* CrMn5Fe2 (I4/mmm), neutral Cr vacancy, 32-atom cell, from the pure elements: PBEsol (remark: doubtful) defect formation enthalpy ΔH_f 2.15 eV
* SrInP, slab model of the (100) surface, around 7 Å in thickness, indices relative to the ordered structure's axes: HSE06 (remark: doubtful) N(E) within ~0.2 eV of E_F 0.343 states/eV per atom
* ZnIn4Ga5 (P1), germanium substitutional on gallium (site 2 of 5), 1 in every 15 substituted: HISS N(E) within ~0.4 eV of E_F 0.325 states/eV per atom
* LaZrCu (Cmcm): PET-MAD-S 1.6 (machine-learned potential) min. optical phonon freq. at Γ (imag. as negative) 33.59 1/cm
* D019 Fe3Ga, (10-10)-oriented surface, 8.8 Å thick layer: HSEsol N(E) within ~0.2 eV of E_F 0.288 states/eV per atom, spin polarization ratio near the Fermi energy -23.98 %, largest on-site spin moment 3.043 Bohr magnetons
* Nb2VWC3 (R3m), (11-20) surface, 6.1 Å film: HSE06 work function Φ 3.60 eV
* A15 Mo3Pt, tin substitutional on platinum, 1 in every 8 substituted: LDA N(E) within ~0.4 eV of E_F 0.946 states/eV per atom
* RhCo5Ni4 (P1), Pd substituting for Ni (site 2 of 4), 1 in 12: LDA N(E) within ~0.4 eV of E_F 1.323 states/eV per atom, spin polarization ratio near the Fermi energy -47.09 %, net spin magnetization integrated over the cell 34.19 Bohr magnetons, largest on-site spin moment 1.689 Bohr magnetons
* fluorite-type PtSn2 (Fm-3m): r²SCAN N(E) within ~0.4 eV of E_F 0.325 states/eV per atom
* Cu2STe (P4mm), sheet, 1 layer: r²SCAN+D3(BJ) cleavage energy 0.63 J/m²
* Cd3S2Se (Fdd2), antimony substitutional on selenium, 1 in every 4 substituted: PBEsol energy of substitution 2.31 eV
* Ga3AlN3P (R3m): LDA second-order elastic constant C13 76.18 GPa, second-order elastic constant C33 310.8 GPa, second-order elastic constant C44 74.32 GPa, Voigt-Reuss-Hill Poisson ratio ν_VRH 0.264, empirical-model Hv 13.13 GPa
* Ge2S3Te, sheet: LDA (remark: doubtful) work function Φ 5.57 eV
* Ca2CuZn4Ge3 (P-4m2): PBEsol N(E) within ~0.4 eV of E_F 0.263 states/eV per atom
* 2H-GaAs, palladium substitutional on gallium, 1 in every 18 substituted: BEEF-vdW (remark: doubtful: it includes the strain energy of another functional's geometry) energy of substitution 1.57 eV
* CaGe2As2 (R-3m): HSE06 (remark: doubtful: it includes the strain energy of another functional's geometry) ΔH_f -0.44 eV per atom
* Y3Cu4Si2 (C2/m): PBEsol (remark: without LO-TO splitting) maximum zone-center phonon frequency (no LO-TO splitting) 343 1/cm
* Fe8Al3 (R-3m): PBEsol compression modulus 176 GPa
* NiVO4 (C2/m): HSE06 (remark: doubtful) computed band gap E_g 0.93 eV
* HfSnS3Te (Cm), neutral Hf vacancy (4-fold site), 24-atom cell: r²SCAN+D3(BJ) (remark: doubtful: the average over energy may be far from the value at the Fermi level itself, and can even change the other way) N(E) within ~0.4 eV of E_F 0.054 states/eV per atom
* Nb4W3, slab model of the (0001) surface, slab thickness ca. 13 Å, Miller indices {111} in the underlying cubic lattice, Mo substitution at the outermost W positions: vdW-DF-cx work function Φ 4.24 eV
* YRuRhSn (F-43m), (110)-oriented surface, 4.6 Å thick layer: r²SCAN work function Φ 3.61 eV
* KNa2P (Pmmn), (100)-oriented surface, 19.6 Å thick layer: PBEsol+D3(BJ) conduction band minimum below the vacuum level 2.54 eV
* TaW (P-1), (010)-oriented surface, 10.5 Å thick layer: HSE06 N(E) within ~0.2 eV of E_F 0.611 states/eV per atom